Calculated properties

Within r2SCAN+rVV10, one Ni adatom at the A step of Ir(111), the step with a square microfacet (remark: functionals disagree on its spin) is found to have a closest Ir contact distance at the base of the step of 2.45 Å, a q_B at the foot of the step of 0.36 e and an unsigned Hirshfeld atomic spin moment at the foot of the step of 1.01 Bohr magnetons.